Formula	Symmetry	Theory	Nearest neighbours (In–Br) [Å]	Nearest neighbours (Ag–Br) [Å]	Nearest neighbours (Rb–Br) [Å]
RbAg₂InBr₆	R3, No. 146	r2SCAN+rVV10	2.69	2.83	3.26